Relaxed structures from a DFT study of interstitial Si at the C core of the basal 90° Shockley partial in SiC (P63mc)

They can include metastable forms and reference structures, such as a clean host or a free molecule. Learned potentials proposed many of the starting structures, and made any amorphous part.

The defect in the dipole's cell (C448Si449, charge -2), relaxed in r2SCAN:
897
Lattice="19.5304 -20.1947 -1.4829 17.7455 20.1947 1.5496 0 0 12.3107" pbc="T T T"
Si 5.216 -2.28 -0.056
C 19.062 -17.976 0.011
Si 20.87 -17.359 0.025
C 20.977 -15.461 0.026
C 15.684 -15.423 0
Si 17.461 -14.804 0.012
Si 22.784 -14.845 0.034
C 17.5 -12.91 0.024
C 22.818 -12.936 0.045
Si 15.74 -12.272 0.018
Si 21.049 -12.301 0.037
Si 26.398 -12.347 0.048
C 10.433 -10.398 0.018
C 15.74 -10.393 0.028
C 21.058 -10.402 0.044
Si 13.967 -9.767 0.024
Si 19.28 -9.768 0.039
C 8.65 -7.927 0.007
C 13.948 -7.889 0.03
C 19.259 -7.871 0.048
Si 10.42 -7.318 0.02
Si 15.705 -7.255 0.039
C 10.411 -5.467 0.024
C 31.794 -5.325 0.036
Si 6.904 -4.838 -0.008
Si 12.144 -4.783 0.038
Si 28.173 -4.588 0.038
C 6.933 -2.984 -0.033
C 12.102 -2.901 0.047
C 33.698 -2.82 0.016
C 28.161 -2.61 0.004
Si 10.336 -2.307 0.037
Si 31.938 -2.155 -0.008
C 26.405 -10.418 0.055
Si 24.626 -9.771 0.053
C 24.619 -7.848 0.063
C 29.968 -7.836 0.053
Si 21.032 -7.243 0.057
Si 26.4 -7.195 0.066
C 15.662 -5.374 0.051
C 20.982 -5.349 0.072
C 26.383 -5.27 0.078
Si 17.411 -4.73 0.061
Si 22.749 -4.704 0.084
C 17.316 -2.839 0.075
C 22.64 -2.808 0.111
Si 15.525 -2.216 0.068
Si 20.818 -2.193 0.096
Si 26.23 -2.083 0.127
C 10.223 -0.42 0.053
C 15.356 -0.331 0.077
C 20.612 -0.308 0.114
Si 13.552 0.289 0.082
Si 18.812 0.321 0.091
Si 24.063 0.367 0.182
C 25.852 -0.225 0.295
C 29.598 -0.198 1.31
Si 4.665 0.272 1.442
Si 31.384 0.386 1.439
Si 18.222 -17.334 1.544
Si 14.831 -14.771 1.539
Si 7.768 -7.323 1.545
C 7.771 -5.472 1.535
C 4.371 -2.897 1.518
C 30.975 -2.766 1.542
Si 7.792 -2.38 1.521
Si 2.652 -2.225 1.509
Si 29.193 -2.057 1.506
C 7.817 -0.578 1.48
C 2.815 -0.334 1.489
C 34.81 -0.298 1.527
C 4.942 2.16 1.471
C 31.571 2.276 1.51
Si 6.852 2.702 1.477
Si 33.345 2.883 1.532
Si 28.167 3.028 1.527
C 6.85 4.633 1.51
C 28.183 4.877 1.542
Si 8.653 5.264 1.544
Si 29.951 5.461 1.544
C 8.651 7.204 1.547
C 12.214 9.775 1.549
Si 10.432 10.424 1.542
C 15.788 12.302 1.538
C 21.092 12.277 1.548
Si 17.57 12.922 1.54
Si 12.233 12.965 1.533
C 17.609 14.809 1.529
C 22.881 14.752 1.541
Si 19.396 15.431 1.537
Si 14.075 15.476 1.519
C 19.475 17.319 1.532
Si 17.74 17.979 1.518
C 18.321 -15.442 1.553
Si 20.111 -14.822 1.563
C 25.499 -12.973 1.586
C 14.857 -12.887 1.554
C 20.153 -12.921 1.573
Si 13.095 -12.258 1.551
Si 18.388 -12.288 1.566
Si 23.723 -12.321 1.583
C 13.09 -10.392 1.559
C 18.393 -10.398 1.574
C 23.732 -10.408 1.59
Si 11.315 -9.781 1.557
Si 16.62 -9.763 1.57
Si 21.951 -9.771 1.586
Si 27.294 -9.771 1.597
C 11.302 -7.918 1.56
C 16.597 -7.875 1.578
C 21.935 -7.864 1.595
C 27.295 -7.836 1.602
Si 13.057 -7.277 1.567
Si 18.362 -7.248 1.587
Si 23.713 -7.226 1.603
Si 29.074 -7.186 1.591
C 13.027 -5.407 1.575
C 18.311 -5.361 1.6
C 23.673 -5.323 1.618
C 29.082 -5.248 1.579
Si 9.532 -4.85 1.553
Si 14.765 -4.745 1.588
Si 20.069 -4.722 1.612
Si 25.449 -4.658 1.626
Si 30.908 -4.669 1.571
C 9.53 -3.005 1.554
C 14.685 -2.857 1.6
C 19.962 -2.828 1.631
Si 12.9 -2.245 1.598
Si 18.157 -2.204 1.619
Si 34.624 -2.193 1.555
C 12.718 -0.364 1.614
C 17.973 -0.318 1.63
Si 10.875 0.22 1.642
Si 16.163 0.309 1.624
Si 36.601 0.327 1.564
C 10.601 2.12 1.591
C 15.984 2.204 1.604
C 21.275 2.228 1.624
C 26.434 2.394 1.633
Si 12.368 2.784 1.595
Si 17.737 2.838 1.608
Si 23.006 2.879 1.632
C 12.284 4.687 1.571
C 17.647 4.728 1.592
C 22.941 4.764 1.603
Si 14.056 5.337 1.578
Si 19.405 5.367 1.595
Si 24.678 5.441 1.592
C 14.016 7.244 1.565
C 19.358 7.259 1.578
C 24.656 7.31 1.576
C 29.958 7.331 1.559
Si 12.221 7.861 1.559
Si 17.575 7.879 1.572
Si 22.882 7.903 1.577
Si 28.186 7.939 1.561
C 17.555 9.767 1.559
C 22.864 9.773 1.566
Si 15.778 10.403 1.552
Si 21.092 10.397 1.561
Si 26.402 10.404 1.565
Si 22.865 12.889 1.552
C 25.36 -2.755 1.662
Si 23.503 -2.164 1.655
C 23.242 -0.283 1.706
Si 21.449 0.336 1.658
Si 26.626 0.548 1.877
Si 28.819 0.553 2.812
Si 5.275 -2.254 3.049
C 5.43 -0.363 3.02
C 32.195 -0.266 2.995
Si 7.311 0.207 2.995
Si 2.011 0.307 3.035
C 2.224 2.198 3.035
C 29.003 2.4 3.046
Si 4.066 2.794 3.031
C 19.081 -17.974 3.078
Si 20.896 -17.357 3.092
C 20.983 -15.461 3.101
C 15.682 -15.42 3.077
Si 22.79 -14.854 3.11
Si 17.459 -14.801 3.089
C 17.499 -12.907 3.102
C 22.822 -12.941 3.12
Si 15.739 -12.271 3.096
Si 21.051 -12.302 3.114
Si 26.397 -12.347 3.133
C 10.433 -10.399 3.094
C 15.739 -10.392 3.105
C 21.059 -10.404 3.122
C 26.404 -10.419 3.135
Si 13.966 -9.766 3.1
Si 19.281 -9.769 3.116
Si 24.626 -9.77 3.132
C 8.649 -7.932 3.087
C 13.946 -7.889 3.106
C 19.259 -7.871 3.125
C 24.619 -7.848 3.14
C 29.968 -7.837 3.131
Si 10.416 -7.316 3.096
Si 15.703 -7.254 3.116
Si 21.032 -7.243 3.135
Si 26.4 -7.196 3.143
C 10.403 -5.463 3.099
C 15.658 -5.373 3.127
C 20.982 -5.35 3.149
C 31.794 -5.326 3.113
Si 6.912 -4.844 3.075
Si 12.141 -4.792 3.114
Si 17.407 -4.729 3.139
Si 28.173 -4.588 3.115
C 6.958 -3 3.062
C 12.09 -2.923 3.125
C 33.696 -2.82 3.095
C 28.161 -2.611 3.081
Si 10.312 -2.34 3.113
Si 15.508 -2.216 3.146
Si 31.936 -2.155 3.07
C 10.154 -0.525 3.148
Si 33.987 0.348 3.053
C 7.674 2.09 3.055
C 13.295 2.172 3.141
C 18.644 2.215 3.148
C 34.179 2.239 3.074
Si 9.563 2.65 3.1
Si 15.059 2.816 3.139
Si 30.759 2.95 3.054
C 9.549 4.606 3.095
C 4.135 4.699 3.051
C 14.97 4.711 3.121
C 20.303 4.739 3.137
C 25.557 4.839 3.132
C 30.811 4.824 3.079
Si 5.95 5.293 3.051
Si 11.34 5.281 3.104
Si 16.737 5.353 3.126
Si 22.051 5.387 3.137
Si 27.309 5.478 3.091
C 11.326 7.212 3.095
C 16.691 7.251 3.112
C 22.012 7.272 3.119
C 27.304 7.338 3.098
Si 9.54 7.846 3.087
Si 14.9 7.87 3.105
Si 20.235 7.885 3.115
Si 25.53 7.928 3.111
C 9.542 9.775 3.082
C 14.888 9.769 3.092
C 20.213 9.766 3.102
C 25.519 9.787 3.105
Si 13.107 10.41 3.086
Si 18.441 10.401 3.095
Si 23.744 10.398 3.104
C 13.119 12.322 3.074
C 18.448 12.292 3.082
C 23.74 12.267 3.093
Si 14.908 12.937 3.074
Si 20.224 12.912 3.085
C 14.95 14.832 3.062
C 20.26 14.792 3.076
Si 22.041 15.414 3.079
Si 16.748 15.454 3.067
C 16.84 17.348 3.058
C 26.383 -5.27 3.155
Si 22.749 -4.704 3.162
C 17.306 -2.838 3.153
C 22.641 -2.808 3.188
Si 20.819 -2.193 3.173
Si 26.23 -2.083 3.205
C 15.314 -0.331 3.163
C 20.616 -0.308 3.189
Si 13.475 0.275 3.177
Si 18.817 0.321 3.165
C 23.882 2.26 3.178
Si 20.387 2.853 3.157
Si 25.579 2.977 3.169
Si 24.064 0.367 3.26
C 25.853 -0.225 3.373
C 29.594 -0.197 4.387
C 7.88 -0.538 4.504
Si 31.378 0.387 4.515
Si 18.222 -17.334 4.61
C 18.321 -15.442 4.625
Si 14.832 -14.771 4.617
Si 20.111 -14.821 4.637
C 14.858 -12.888 4.632
C 20.153 -12.921 4.649
Si 13.095 -12.259 4.628
Si 18.387 -12.287 4.643
C 13.09 -10.392 4.637
Si 11.315 -9.783 4.634
Si 16.619 -9.764 4.647
C 11.301 -7.92 4.635
Si 7.769 -7.328 4.625
Si 13.057 -7.28 4.645
C 7.774 -5.478 4.618
Si 9.533 -4.86 4.641
Si 30.907 -4.669 4.648
C 4.39 -2.882 4.601
C 30.972 -2.766 4.618
Si 7.825 -2.352 4.583
Si 2.666 -2.223 4.591
Si 34.63 -2.191 4.627
Si 29.191 -2.056 4.583
C 2.841 -0.33 4.584
C 34.829 -0.296 4.593
Si 4.668 0.274 4.591
Si 36.633 0.328 4.62
C 4.922 2.165 4.59
C 31.568 2.277 4.587
Si 6.78 2.748 4.586
Si 33.341 2.885 4.608
Si 28.167 3.028 4.605
C 6.829 4.66 4.605
C 12.262 4.663 4.649
C 28.183 4.877 4.62
Si 8.643 5.26 4.627
Si 29.951 5.461 4.621
C 8.649 7.201 4.626
C 14.009 7.235 4.643
C 29.958 7.331 4.637
Si 12.215 7.854 4.634
Si 17.575 7.879 4.648
Si 28.187 7.938 4.638
C 12.212 9.77 4.624
C 17.557 9.769 4.635
C 22.863 9.772 4.644
Si 10.431 10.423 4.62
Si 15.78 10.404 4.628
Si 21.093 10.398 4.639
Si 26.402 10.402 4.643
C 15.792 12.304 4.615
C 21.094 12.279 4.627
Si 17.575 12.926 4.618
Si 22.866 12.891 4.63
Si 12.233 12.965 4.61
C 17.618 14.814 4.607
C 22.886 14.757 4.621
Si 19.408 15.444 4.611
Si 14.075 15.477 4.596
C 19.503 17.336 4.603
Si 17.764 17.987 4.59
C 17.939 19.882 4.573
C 25.499 -12.974 4.674
Si 23.723 -12.321 4.663
C 18.393 -10.398 4.652
C 23.733 -10.408 4.668
Si 21.951 -9.771 4.664
Si 27.294 -9.77 4.676
C 16.596 -7.875 4.654
C 21.935 -7.864 4.673
C 27.294 -7.836 4.68
Si 18.362 -7.248 4.664
Si 23.713 -7.226 4.681
Si 29.074 -7.186 4.668
C 13.025 -5.413 4.654
C 18.311 -5.361 4.676
C 23.673 -5.324 4.696
C 29.082 -5.248 4.657
Si 14.761 -4.745 4.665
Si 20.07 -4.722 4.689
Si 25.449 -4.658 4.704
C 9.542 -3.017 4.662
C 14.672 -2.856 4.679
C 19.963 -2.828 4.706
C 25.36 -2.755 4.739
Si 12.876 -2.247 4.674
Si 18.159 -2.204 4.692
Si 23.504 -2.164 4.733
C 12.613 -0.372 4.727
C 17.98 -0.318 4.697
Si 16.175 0.309 4.684
Si 21.45 0.336 4.734
C 10.523 2.08 4.666
C 15.991 2.203 4.673
C 21.276 2.228 4.701
C 26.434 2.394 4.711
Si 12.329 2.751 4.664
Si 17.741 2.839 4.681
Si 23.007 2.879 4.71
C 17.648 4.728 4.667
C 22.941 4.764 4.68
Si 14.043 5.324 4.654
Si 19.405 5.367 4.671
Si 24.678 5.441 4.67
C 19.358 7.259 4.655
C 24.656 7.31 4.653
Si 22.882 7.903 4.655
C 23.243 -0.283 4.784
Si 10.631 0.171 4.754
Si 26.626 0.548 4.956
Si 28.818 0.554 5.892
Si 7.348 0.221 6.049
C 19.061 -17.975 6.147
C 6.977 -2.984 6.134
Si 5.289 -2.257 6.145
Si 31.936 -2.155 6.144
C 32.195 -0.266 6.065
Si 2.002 0.31 6.113
Si 33.987 0.348 6.117
C 7.677 2.1 6.12
C 2.22 2.201 6.118
C 34.179 2.239 6.143
C 29.003 2.4 6.124
Si 4.061 2.8 6.139
Si 30.759 2.95 6.132
C 4.133 4.702 6.139
C 13.12 12.322 6.15
C 14.952 14.833 6.137
Si 16.752 15.457 6.141
C 16.849 17.353 6.127
Si 20.867 -17.356 6.159
C 20.976 -15.459 6.176
C 15.684 -15.423 6.154
Si 17.461 -14.804 6.166
Si 22.783 -14.842 6.189
C 17.5 -12.909 6.179
C 22.817 -12.935 6.196
Si 15.74 -12.272 6.174
Si 21.048 -12.3 6.192
Si 26.397 -12.346 6.217
C 10.434 -10.399 6.172
C 15.739 -10.393 6.183
C 21.057 -10.402 6.199
C 26.404 -10.418 6.214
Si 13.967 -9.767 6.178
Si 19.28 -9.768 6.194
Si 24.626 -9.771 6.211
C 8.65 -7.935 6.167
C 13.946 -7.891 6.185
C 19.259 -7.871 6.202
C 24.619 -7.848 6.218
C 29.968 -7.836 6.208
Si 10.419 -7.325 6.175
Si 15.704 -7.255 6.193
Si 21.032 -7.243 6.212
Si 26.4 -7.195 6.221
C 10.409 -5.476 6.182
C 15.66 -5.375 6.202
C 20.982 -5.35 6.226
C 26.383 -5.27 6.233
C 31.794 -5.325 6.19
Si 6.92 -4.839 6.151
Si 12.146 -4.801 6.196
Si 17.409 -4.731 6.214
Si 22.749 -4.704 6.239
Si 28.173 -4.588 6.193
C 12.102 -2.927 6.215
C 17.313 -2.839 6.226
C 33.696 -2.82 6.166
C 28.16 -2.611 6.159
Si 10.33 -2.39 6.233
Si 15.52 -2.217 6.213
Si 20.819 -2.193 6.249
C 5.494 -0.364 6.169
C 15.348 -0.332 6.214
Si 13.533 0.281 6.201
Si 18.818 0.321 6.238
C 13.312 2.176 6.193
C 18.644 2.214 6.223
Si 9.572 2.672 6.184
Si 15.07 2.822 6.202
Si 20.387 2.853 6.234
Si 25.579 2.977 6.247
C 9.55 4.615 6.177
C 14.974 4.715 6.194
C 20.303 4.739 6.214
C 25.557 4.839 6.21
C 30.811 4.823 6.157
Si 5.949 5.291 6.158
Si 11.343 5.286 6.183
Si 16.74 5.355 6.199
Si 22.052 5.387 6.215
Si 27.309 5.478 6.169
C 11.327 7.214 6.174
C 16.692 7.253 6.187
C 22.012 7.272 6.197
C 27.304 7.338 6.176
Si 9.54 7.846 6.166
Si 14.901 7.871 6.178
Si 20.235 7.886 6.192
Si 25.53 7.927 6.189
C 9.542 9.775 6.159
C 14.889 9.77 6.167
C 20.214 9.767 6.179
C 25.518 9.786 6.184
Si 13.108 10.41 6.16
Si 18.442 10.402 6.172
Si 23.744 10.397 6.181
C 18.451 12.294 6.159
C 23.74 12.266 6.171
Si 14.91 12.938 6.15
Si 20.227 12.917 6.162
C 20.267 14.8 6.152
Si 22.049 15.423 6.157
C 22.641 -2.808 6.265
Si 26.23 -2.083 6.283
C 20.616 -0.308 6.265
Si 24.063 0.367 6.338
C 23.882 2.26 6.256
C 9.958 -0.567 6.462
C 25.851 -0.225 6.451
C 8.423 -0.558 7.301
C 29.598 -0.198 7.465
Si 7.885 -2.365 7.629
Si 31.383 0.386 7.591
C 17.934 19.882 7.644
Si 18.222 -17.339 7.691
C 23.653 -15.478 7.723
C 18.32 -15.446 7.705
Si 14.833 -14.772 7.695
Si 20.11 -14.824 7.717
C 14.859 -12.889 7.71
C 20.152 -12.922 7.728
Si 13.096 -12.26 7.706
Si 18.388 -12.289 7.721
Si 23.725 -12.326 7.741
C 13.091 -10.394 7.715
C 18.393 -10.399 7.73
C 23.732 -10.411 7.746
Si 11.317 -9.785 7.713
Si 16.62 -9.764 7.724
Si 21.951 -9.773 7.742
C 11.305 -7.923 7.715
C 16.596 -7.876 7.732
Si 7.768 -7.329 7.703
Si 13.06 -7.281 7.725
Si 18.362 -7.248 7.742
Si 29.075 -7.185 7.746
C 7.776 -5.477 7.696
C 13.032 -5.412 7.734
C 29.083 -5.247 7.734
Si 9.544 -4.888 7.733
Si 14.772 -4.749 7.743
Si 30.908 -4.669 7.725
C 4.372 -2.894 7.668
C 30.974 -2.766 7.695
Si 12.923 -2.255 7.745
Si 2.651 -2.225 7.662
Si 34.622 -2.193 7.699
Si 29.193 -2.057 7.661
C 12.777 -0.369 7.747
C 2.821 -0.332 7.654
C 34.808 -0.298 7.659
Si 4.666 0.284 7.716
Si 36.598 0.328 7.678
C 10.624 2.113 7.709
C 4.938 2.166 7.698
C 15.991 2.205 7.746
C 31.571 2.276 7.664
Si 6.848 2.7 7.701
Si 12.386 2.793 7.724
Si 33.345 2.883 7.684
Si 28.167 3.028 7.683
C 6.85 4.63 7.702
C 12.288 4.691 7.724
C 17.649 4.729 7.743
C 28.183 4.877 7.698
Si 8.651 5.266 7.712
Si 14.06 5.34 7.728
Si 19.406 5.368 7.747
Si 24.678 5.44 7.748
Si 29.951 5.461 7.699
C 8.65 7.205 7.704
C 14.017 7.246 7.719
C 19.359 7.259 7.732
C 24.656 7.31 7.731
C 29.959 7.33 7.715
Si 12.222 7.862 7.71
Si 17.576 7.881 7.724
Si 22.882 7.902 7.733
Si 28.187 7.938 7.716
C 12.214 9.775 7.7
C 17.557 9.77 7.712
C 22.863 9.772 7.722
Si 10.432 10.424 7.697
Si 15.78 10.405 7.704
Si 21.094 10.399 7.716
Si 26.403 10.399 7.722
C 15.792 12.305 7.692
C 21.096 12.281 7.703
Si 17.575 12.926 7.694
Si 22.868 12.893 7.706
Si 12.233 12.965 7.686
C 17.618 14.814 7.682
C 22.892 14.761 7.698
Si 19.407 15.444 7.686
Si 14.075 15.477 7.671
C 19.499 17.335 7.674
Si 17.762 17.987 7.662
C 25.499 -12.983 7.75
Si 27.295 -9.768 7.754
C 21.935 -7.865 7.75
C 27.295 -7.834 7.757
Si 23.713 -7.226 7.759
C 18.312 -5.361 7.753
C 23.673 -5.323 7.774
Si 20.07 -4.722 7.766
Si 25.449 -4.658 7.781
C 9.566 -3.065 7.764
C 14.699 -2.862 7.754
C 19.964 -2.828 7.783
C 25.36 -2.755 7.817
Si 18.161 -2.205 7.768
Si 23.503 -2.164 7.81
C 17.983 -0.319 7.773
Si 10.991 0.219 7.772
Si 16.181 0.31 7.755
Si 21.448 0.336 7.812
C 21.275 2.228 7.779
C 26.434 2.394 7.789
Si 17.742 2.84 7.756
Si 23.006 2.879 7.788
C 22.941 4.764 7.758
C 23.242 -0.283 7.862
Si 26.626 0.547 8.033
Si 28.82 0.553 8.969
C 32.197 -0.267 9.145
Si 8.54 0.165 9.072
Si 1.898 0.307 9.141
C 7.926 2.042 9.149
C 19.064 -17.982 9.234
Si 20.872 -17.362 9.247
C 15.684 -15.424 9.233
Si 17.461 -14.805 9.245
C 8.652 -7.932 9.244
Si 6.915 -4.815 9.214
C 6.958 -2.93 9.182
C 33.697 -2.82 9.245
C 28.161 -2.61 9.237
Si 5.218 -2.273 9.231
Si 31.937 -2.155 9.223
Si 33.989 0.345 9.198
C 2.172 2.191 9.176
C 34.18 2.236 9.223
C 29.005 2.4 9.202
Si 4.006 2.827 9.201
Si 9.685 2.752 9.243
Si 30.761 2.948 9.209
C 30.812 4.822 9.234
Si 5.957 5.263 9.245
Si 27.309 5.478 9.247
Si 9.543 7.847 9.245
C 9.543 9.777 9.237
C 14.89 9.774 9.244
Si 13.109 10.413 9.238
Si 18.441 10.401 9.25
C 13.119 12.323 9.227
C 18.449 12.293 9.237
C 23.74 12.266 9.248
Si 14.909 12.937 9.227
Si 20.226 12.913 9.239
C 14.949 14.832 9.214
C 20.262 14.793 9.227
Si 22.041 15.417 9.23
Si 16.747 15.454 9.215
C 16.838 17.348 9.195
C 20.976 -15.465 9.256
Si 22.782 -14.852 9.267
C 17.5 -12.91 9.257
C 22.817 -12.939 9.276
Si 15.74 -12.273 9.252
Si 21.049 -12.302 9.27
Si 26.399 -12.348 9.288
C 10.435 -10.399 9.251
C 15.74 -10.393 9.261
C 21.058 -10.403 9.277
C 26.405 -10.417 9.29
Si 13.968 -9.767 9.257
Si 19.28 -9.769 9.272
Si 24.626 -9.771 9.287
C 13.948 -7.89 9.264
C 19.259 -7.871 9.28
C 24.619 -7.848 9.296
C 29.968 -7.835 9.286
Si 10.424 -7.328 9.258
Si 15.706 -7.256 9.272
Si 21.032 -7.243 9.29
Si 26.4 -7.195 9.299
C 10.421 -5.482 9.267
C 15.663 -5.375 9.283
C 20.982 -5.35 9.304
C 26.383 -5.269 9.311
C 31.794 -5.325 9.268
Si 12.152 -4.791 9.273
Si 17.412 -4.731 9.293
Si 22.749 -4.704 9.317
Si 28.173 -4.588 9.271
C 12.121 -2.91 9.285
C 17.319 -2.84 9.306
C 22.641 -2.808 9.343
Si 10.363 -2.322 9.281
Si 15.531 -2.218 9.295
Si 20.819 -2.193 9.328
C 5.238 -0.413 9.325
C 10.294 -0.427 9.312
C 15.367 -0.331 9.298
C 20.615 -0.308 9.344
Si 13.571 0.29 9.292
Si 18.816 0.321 9.318
C 13.325 2.185 9.273
C 18.642 2.214 9.302
C 23.881 2.259 9.334
Si 15.08 2.828 9.282
Si 20.385 2.852 9.312
Si 25.578 2.977 9.325
C 9.594 4.657 9.251
C 14.982 4.721 9.272
C 20.302 4.739 9.292
C 25.557 4.839 9.288
Si 11.37 5.317 9.262
Si 16.746 5.358 9.277
Si 22.051 5.386 9.292
C 11.339 7.233 9.252
C 16.696 7.255 9.265
C 22.012 7.272 9.275
C 27.304 7.338 9.254
Si 14.906 7.877 9.256
Si 20.235 7.886 9.27
Si 25.53 7.926 9.267
C 20.213 9.767 9.257
C 25.518 9.785 9.262
Si 23.744 10.397 9.259
Si 26.23 -2.083 9.36
Si 24.063 0.367 9.416
C 25.851 -0.225 9.528
C 29.599 -0.198 10.543
C 4.324 -2.935 10.742
Si 7.831 -2.413 10.749
Si 2.592 -2.267 10.739
Si 29.193 -2.057 10.739
C 7.959 -0.617 10.674
C 2.549 -0.38 10.726
C 34.811 -0.3 10.748
Si 6.402 0.139 10.711
Si 4.203 0.291 10.735
Si 31.384 0.385 10.671
C 4.745 2.178 10.738
C 31.572 2.275 10.743
Si 6.836 2.412 10.745
Si 14.075 15.476 10.749
C 19.473 17.319 10.738
Si 17.739 17.979 10.731
C 17.868 19.874 10.698
Si 18.223 -17.34 10.774
C 23.654 -15.48 10.81
C 18.321 -15.447 10.784
Si 14.833 -14.772 10.772
Si 20.111 -14.825 10.795
C 25.499 -12.983 10.819
C 14.859 -12.889 10.787
C 20.153 -12.923 10.806
Si 13.096 -12.26 10.784
Si 18.388 -12.289 10.799
Si 23.726 -12.327 10.816
C 13.091 -10.394 10.793
C 18.393 -10.399 10.808
C 23.732 -10.411 10.823
Si 11.318 -9.785 10.792
Si 16.62 -9.764 10.803
Si 21.952 -9.773 10.819
Si 27.295 -9.769 10.829
C 11.307 -7.923 10.797
C 16.597 -7.876 10.811
C 21.935 -7.865 10.828
C 27.295 -7.834 10.835
Si 7.769 -7.315 10.776
Si 13.06 -7.278 10.803
Si 18.362 -7.248 10.82
Si 23.713 -7.226 10.836
Si 29.075 -7.185 10.824
C 7.776 -5.455 10.764
C 13.032 -5.406 10.813
C 18.312 -5.361 10.832
C 29.083 -5.247 10.812
Si 9.548 -4.855 10.795
Si 14.772 -4.746 10.822
Si 20.071 -4.722 10.845
Si 30.909 -4.669 10.804
C 9.563 -3.01 10.803
C 14.701 -2.859 10.834
C 30.975 -2.766 10.774
Si 12.925 -2.243 10.828
Si 18.162 -2.205 10.85
Si 34.623 -2.194 10.782
C 12.783 -0.357 10.839
Si 10.994 0.256 10.846
Si 16.183 0.311 10.846
Si 36.603 0.322 10.775
C 10.642 2.151 10.803
C 15.99 2.206 10.831
Si 12.401 2.806 10.814
Si 17.741 2.84 10.838
Si 33.346 2.881 10.763
Si 28.167 3.028 10.761
C 6.85 4.571 10.76
C 12.303 4.703 10.802
C 17.649 4.73 10.823
C 22.94 4.764 10.836
C 28.184 4.877 10.776
Si 8.639 5.249 10.783
Si 14.07 5.347 10.808
Si 19.406 5.368 10.826
Si 24.678 5.44 10.825
Si 29.952 5.46 10.777
C 8.65 7.201 10.78
C 14.023 7.251 10.797
C 19.359 7.259 10.81
C 24.656 7.31 10.809
C 29.959 7.33 10.792
Si 12.228 7.87 10.79
Si 17.576 7.88 10.803
Si 22.882 7.903 10.811
Si 28.187 7.938 10.794
C 12.216 9.78 10.779
C 17.556 9.769 10.79
C 22.863 9.773 10.8
Si 10.432 10.426 10.775
Si 15.779 10.404 10.783
Si 21.093 10.399 10.794
Si 26.403 10.401 10.8
C 15.788 12.303 10.77
C 21.095 12.281 10.782
Si 17.57 12.922 10.772
Si 22.869 12.894 10.783
Si 12.233 12.965 10.765
C 17.609 14.809 10.759
C 22.891 14.764 10.773
Si 19.396 15.431 10.759
C 23.673 -5.323 10.852
Si 25.449 -4.657 10.859
C 19.965 -2.828 10.863
C 25.36 -2.755 10.895
Si 23.502 -2.164 10.889
C 17.983 -0.319 10.857
C 23.24 -0.283 10.94
Si 21.446 0.335 10.891
C 21.273 2.228 10.858
C 26.434 2.393 10.866
Si 23.005 2.879 10.866
Si 26.626 0.547 11.111
Si 28.821 0.553 12.046
C 5.234 -0.42 12.129
C 32.198 -0.267 12.226
Si 8.442 0.185 12.311
Si 1.896 0.305 12.31
Si 33.991 0.345 12.283
C 7.928 2.073 12.325
C 2.172 2.189 12.285
C 34.18 2.236 12.305
C 29.004 2.4 12.279
Si 4.008 2.823 12.28
Si 9.682 2.761 12.341
Si 30.761 2.949 12.287
C 9.597 4.665 12.325
C 30.812 4.822 12.312
Si 5.959 5.263 12.275
Si 11.371 5.318 12.335
Si 27.309 5.478 12.324
C 11.341 7.234 12.328
C 16.695 7.255 12.344
C 27.304 7.339 12.331
Si 9.544 7.846 12.317
Si 14.905 7.875 12.337
Si 20.234 7.886 12.348
Si 25.53 7.927 12.344
C 9.543 9.776 12.314
C 14.889 9.772 12.325
C 20.212 9.766 12.334
C 25.518 9.786 12.339
Si 13.108 10.412 12.319
Si 18.439 10.399 12.328
Si 23.745 10.4 12.336
C 13.118 12.323 12.307
C 18.444 12.288 12.314
C 23.742 12.271 12.325
Si 14.908 12.937 12.307
Si 20.219 12.907 12.318
C 14.949 14.832 12.293
C 20.246 14.783 12.306
Si 22.024 15.395 12.309
Si 16.747 15.453 12.296
C 16.84 17.349 12.281
C 13.318 2.185 12.368
C 18.64 2.214 12.383
C 23.881 2.26 12.411
Si 15.074 2.826 12.37
Si 20.384 2.852 12.391
Si 25.578 2.977 12.402
C 14.98 4.72 12.354
C 20.301 4.739 12.371
C 25.557 4.839 12.366
Si 16.744 5.357 12.358
Si 22.051 5.386 12.371
C 22.012 7.272 12.352
C 17.866 19.874 13.825
